Computed values

1. Cr8Mo7SbF48 (space group R-3): r2SCAN+U total magnetic moment per atom 0.05 μB/atom
2. Co7Pt6 (space group R-3m): r²SCAN total magnetic moment per atom 1.24 μB/atom
3. HgZn15Ge16O48 (space group R3): r2SCANh total magnetic moment per atom 0.00 μB/atom
4. MoGdSr2O6 (space group P21/c): r2SCAN+U (remark: the magnetic order is undecided) total magnetic moment per atom 0.60 μB/atom